DFT results

crystal, space group, system, theory, density of states within about 0.4 eV of the Fermi level [states/eV per atom], spin polarisation near the Fermi level [%], net spin moment of the cell [μB], largest spin moment on one atom [μB]
CoNiSi, Pnma, "Mo substituting for Co, 25% Mo", TM, 0.727, -38.19, 3.671, 1.227